DFT results

| crystal | system | theory | remark | reaction energy for uptake of the ligand [eV] |
|---|---|---|---|---|
| fivefold-coordinated site on ScF3(100) | reaction ScBr2* + F* + SiBr4(g) → ScBr3* + SiFBr3(g) at a top Sc atom (originally bonded to 5 F), lateral cell area of 1.62 nm² | ωB97M-V//r²SCAN+rVV10 | not checked against measurements; a state may be metastable | 0.03 |
| pristine MgO(100) surface | reaction Mg(hfac)* + Hhfac(g) → Mg(hfac)2* + H* (on O) at a top Mg atom (originally bonded to 5 O), lateral cell area of 1.41 nm² | rev-vdW-DF2//r²SCAN+rVV10 | not checked against measurements; a state may be metastable; crowded by its periodic images | -1.17 |
| fluorinated wz-ZnO(10-10), 11.9 F nm⁻² | reaction Zn* + F* + H2O(g) → Zn(OH)* + HF(g) at a top Zn atom (originally bonded to 4 F and 1 O), lateral cell area of 1.34 nm² | rev-vdW-DF2//r²SCAN+rVV10 | not checked against measurements; the surface is metastable, as it has a lower form | -0.03 |
| low-cristobalite SiO2(101) with 4.9 F per nm² | reaction Si* + F* + H2O(g) → Si(OH)* + HF(g) at a top Si atom (originally bonded to 3 O and 1 F), lateral cell area of 1.63 nm² | HSE06-D3(BJ)//r²SCAN+rVV10 | not checked against measurements | 0.31 |
| α-AlF3(01-12) with one extra AlF3 formula unit | reaction Al* + NH3(g) → Al(NH3)* at the added Al atom (originally bonded to 5 F), lateral cell area of 1.92 nm² | rev-vdW-DF2//r²SCAN+rVV10 | not checked against measurements; a state may be metastable | -1.10 |
| MgCl2(10-14) | reaction Mg* + THF(g) → Mg(THF)* at a top Mg atom (originally bonded to 5 Cl), 1.56 nm² cell | HSE06-D3(BJ)//r²SCAN+rVV10 | not checked against measurements | -1.15 |
| CoCl2(10-14) with one added CoCl2 unit | reaction Co* + Cl* + CH4(g) → Co(CH3)* + HCl(g) at the added Co atom (originally bonded to 4 Cl), 1.49 nm² cell | rev-vdW-DF2//r²SCAN+rVV10 | not checked against measurements; another spin state is close in energy; its electronic state is in doubt | 1.75 |
| fluorinated (-111)-oriented slab of monoclinic ZrO2 with 18.0 × 10¹⁴ fluorine atoms per cm² | reaction Zr(C2H5)3* + F* + Zn(C2H5)2(g) → Zr(C2H5)4* + ZnF(C2H5)(g) at a top Zr atom (originally bonded to already come out onto the surface, 6.4 Å from its site, and has 6 F), with surface reconstruction, 1.33 nm² surface cell | HSE06-D3(BJ)//r²SCAN+rVV10 | not checked against measurements; includes a rearrangement of the surface; the surface has many rebuilt forms, and lower ones may exist; the surface is metastable, as it has a lower form | 1.40 |
| amorphous AlOF | reaction AlI* + F* + SiI4(g) → AlI2* + SiFI3(g) at a top Al atom (originally bonded to 4 F and 2 O), in a rebuilt form of the surface, 1.39 nm² cell | RPBE//r²SCAN+rVV10 | not checked against measurements; a state may be metastable; one site of one small amorphous model | 0.51 |
| SnF4(001) | reaction Sn(acac)3* + F* + Sn(acac)2(g) → Sn(acac)4* + SnF(acac)(g) at a top Sn atom (originally bonded to 6 F), lateral cell area of 1.65 nm² | ωB97M-V//r²SCAN+rVV10 | not checked against measurements; a state is an ion pair, not a neutral adsorbed molecule; a state may be metastable; crowded by its periodic images | -0.01 |
| F-covered amorphous Al2O3 (7.2 F atoms/nm²) | reaction Al(NH3)* + NH3(g) → Al(NH3)2* at a top Al atom (originally bonded to 2 O and 2 F), lateral cell area of 1.11 nm² | r²SCAN+rVV10 | not checked against measurements; a state may be metastable; one patch of a glass that a learned potential made; the surface is metastable, as it has a lower form | -1.29 |
| F-covered amorphous HfO2 (6.7 F atoms/nm²) | reaction Hf* + F* + Sn(acac)2(g) → Hf(acac)* + SnF(acac)(g) at a top Hf atom (originally bonded to 5 F and 1 O), lateral cell area of 1.19 nm² | ωB97M-V//r²SCAN+rVV10 | not checked against measurements; a state may be metastable; one patch of a glass that a learned potential made; the surface is metastable, as it has a lower form | -0.72 |
| InF3(01-12) | reaction In* + F* + HCl(g) → InCl* + HF(g) at a top In atom (originally bonded to 6 F), lateral cell area of 1.17 nm² | HSE06-D3(BJ)//r²SCAN+rVV10 | not checked against measurements | -0.44 |
| fluorinated (-111)-oriented slab of monoclinic ZrO2 with 18.0 × 10¹⁴ fluorine atoms per cm² | reaction Zr* + F* + Sn(acac)2(g) → Zr(acac)* + SnF(acac)(g) at a top Zr atom (originally bonded to already come out onto the surface, 6.4 Å from its site, and has 6 F), with surface reconstruction, 1.33 nm² surface cell | ωB97M-V//r²SCAN+rVV10 | not checked against measurements; includes a rearrangement of the surface; the surface has many rebuilt forms, and lower ones may exist; the surface is metastable, as it has a lower form | -1.18 |
| clean (110) facet of rutile-structured TiO2 | reaction Ti(OCH3)2* + CH3OH(g) → Ti(OCH3)3* + H* (on O) at a top Ti atom (originally bonded to 5 O), lateral cell area of 1.15 nm² | RPBE//r²SCAN+rVV10 | not checked against measurements; a state may be metastable; sensitive to the slab's thickness; the last uptake includes an O atom's return to its site | -1.17 |
| Mo(110) with an adatom | reaction Mo(acac)* + Hacac(g) → Mo(acac)2* + 0.5 H2(g) at the added Mo atom (originally bonded to 4 Mo), 1.75 nm² cell | RPBE//r²SCAN+rVV10 | not checked against measurements; a state may be metastable | -1.83 |